Crystal; Symmetry; System; Theory; Remark; Substitution energy [eV]
P; -; substitutional O impurity (OP) in a sheet, site fraction 1/48; MACE-MPA-0 (machine-learned potential); doubtful: it relaxed to a cell whose proportions differ from the given one's by over 8%; -0.90
tetragonal MgZr3N4; I4/mmm, No. 139; substitutional P impurity at the N site (PN) (next to 2 Mg and 4 Zr), site fraction 1/20; HSE06 hybrid DFT; -; 3.07
monoclinic La2Sn5; P2/m, No. 10; substitutional K impurity at the La site (KLa) (12-fold site), site fraction 1/8; vdW-DF2; doubtful: it includes the strain energy of another functional's geometry; 1.45
NbWS2Te2; -; substitutional Cl impurity at the S site (ClS) (next to 2 Nb and 1 W) in a sheet, site fraction 1/12; SevenNet-0 (machine-learned potential); -; 0.13
tetragonal HfNiSi2; P4/nmm, No. 129; substitutional Au impurity at the Ni site (AuNi), site fraction 1/8; MS-B86bl; doubtful: it includes the strain energy of another functional's geometry; 1.31
monoclinic In3Ga2As2Sb3; C2, No. 5; substitutional Se impurity at the As site (SeAs) (next to 4 In), site fraction 1/6; r2SCAN+SOC; doubtful: it includes the strain energy of another functional's geometry; 0.05
trigonal Zr6FeAs2; P31m, No. 157; substitutional Ge impurity at the As site (GeAs), site fraction 1/6; PET-OMAD-S (machine-learned potential); -; 0.75
Al2MoO6; P42/mnm; V substituting for Mo, 1 in 4; PET-MAD-S 1.6 (machine-learned potential); -; 0.71
ZrNiInSe3; Cmcm; Co substituting for Ni, 1 in 6; r2SCAN+rVV10; doubtful: it includes the strain energy of another functional's geometry; 0.10
monoclinic Li2SnGeS4; Cm, No. 8; substitutional Bi impurity at the Sn site (BiSn), site fraction 1/4; GGA-PBEsol; -; 1.11
2H-WSe2; -; substitutional Lu impurity at the W site (LuW), site fraction 1/8; PET-OMat-S+D3(BJ) (machine-learned potential); -; -0.50
tetragonal Ga3AlP4; I-42m, No. 121; substitutional Ge impurity at the Ga site (GeGa) (site 2 of 2), site fraction 1/15; PET-OMat-S (machine-learned potential); -; 0.96